First-principles data

Q: What does r2SCAN give for Al$_2$Fe$_5$ (space group R$\bar{3}$m)?
A: The formation energy from the elements is -0.19 eV atom⁻¹.

Q: What does r2SCAN give for Au$_4$MgCa (space group P6/mmm)?
A: The formation energy from the elements is -0.55 eV atom⁻¹.

Task: estimate the r2SCAN result for TiTbSi (space group P4/nmm).
Answer: formation energy from the elements -0.73 eV atom⁻¹

Task: estimate the r2SCAN+rVV10 result for LaNaBr$_4$ (space group P2/c).
Answer: formation energy from the elements -2.06 eV atom⁻¹

Task: estimate the r2SCAN+U+rVV10 result for VIn$_2$Br$_5$ (space group Fmm2).
Answer: formation energy from the elements -0.81 eV atom⁻¹

Task: estimate the r2SCAN result for Rh$_2$MgCaGe$_2$ (space group P4mm).
Answer: formation energy from the elements -0.69 eV atom⁻¹

Task: estimate the r2SCAN result for BiZnPd$_2$ (space group P4/mmm).
Answer: formation energy from the elements -0.31 eV atom⁻¹

Task: estimate the r2SCAN+rVV10 result for Rb3USb3Se8 (space group R-3m).
Answer: formation energy from the elements -0.93 eV atom⁻¹

Task: estimate the r2SCAN result for AcP$_3$N$_6$ (space group Ibam).
Answer: formation energy from the elements -0.72 eV atom⁻¹

Q: What does r2SCAN give for In$_2$AgBa$_4$ (space group I4/mmm)?
A: The formation energy from the elements is -0.36 eV atom⁻¹.

Q: What does r2SCAN give for TlAgFr (space group P2$_1$/m)?
A: The formation energy from the elements is -0.04 eV atom⁻¹.

Task: estimate the r2SCAN result for CuZr$_2$Sb$_3$ (space group P$\bar{4}$m2).
Answer: formation energy from the elements -0.53 eV atom⁻¹

Q: What does r2SCAN give for ordered Ga$_{0.4}$Al$_{0.6}$ (space group R$\bar{3}$m)?
A: The formation energy from the elements is 0.07 eV atom⁻¹.

Task: estimate the r2SCAN result for Ti$_4$CN (space group P2/m).
Answer: formation energy from the elements -1.07 eV atom⁻¹

Task: estimate the r2SCAN result for Ta$_2$ScRb$_3$O$_8$ (space group P$\bar{3}$m1).
Answer: formation energy from the elements -2.87 eV atom⁻¹

Task: estimate the r2SCAN result for Zn$_2$AgMn (space group Fm$\bar{3}$m).
Answer: formation energy from the elements -0.03 eV atom⁻¹

Q: What does r2SCAN+rVV10 give for Fr$_8$CmO$_6$ (space group P$\bar{1}$)?
A: The formation energy from the elements is -1.52 eV atom⁻¹.

Q: What does r2SCAN give for Rb4GeSiO6 (space group Cm)?
A: The formation energy from the elements is -2.18 eV atom⁻¹.

Task: estimate the r2SCAN result for Cu$_4$ZrYSi$_4$ (space group P4/mmm).
Answer: formation energy from the elements -0.55 eV atom⁻¹

Q: What does r2SCAN+U give for PtMn$_2$Ba$_4$O$_{10}$ (space group Cmce)?
A: The formation energy from the elements is -2.40 eV atom⁻¹.

Q: What does r2SCAN give for Th$_2$SbON (space group I$\bar{4}$m2)?
A: The formation energy from the elements is -2.46 eV atom⁻¹.

Q: What does r2SCAN give for ReTm$_2$C$_2$ (space group Pnma)?
A: The formation energy from the elements is -0.62 eV atom⁻¹.

Task: estimate the r2SCAN result for Ir$_3$CoLa$_2$Si$_4$ (space group P$\bar{4}$m2).
Answer: formation energy from the elements -1.01 eV atom⁻¹

Task: estimate the r2SCAN+rVV10 result for PbRb$_2$IBr$_6$ (space group P$\bar{1}$).
Answer: formation energy from the elements -1.07 eV atom⁻¹

Task: estimate the r2SCAN result for Pt$_5$Co (space group P4/mmm).
Answer: formation energy from the elements -0.07 eV atom⁻¹

Task: estimate the r2SCAN result for Cu$_3$NiSc$_4$ (space group P4/mmm).
Answer: formation energy from the elements -0.32 eV atom⁻¹

Q: What does r2SCAN give for CuFeLi3H6 (space group R-3m)?
A: The formation energy from the elements is -0.25 eV atom⁻¹.

Task: estimate the r2SCAN result for Mo$_2$ScY (space group P4mm).
Answer: formation energy from the elements 0.11 eV atom⁻¹

Q: What does r2SCAN give for InKSiF$_6$ (space group P312)?
A: The formation energy from the elements is -3.02 eV atom⁻¹.

Task: estimate the r2SCAN result for Ag2Zn (space group C2/m).
Answer: formation energy from the elements -0.02 eV atom⁻¹

Task: estimate the r2SCAN+rVV10 result for RbLaCuSe3 (space group Cmcm).
Answer: formation energy from the elements -1.38 eV atom⁻¹

Task: estimate the r2SCAN+rVV10 result for IrKH$_2$Cl$_8$ (space group P$\bar{1}$).
Answer: formation energy from the elements -0.90 eV atom⁻¹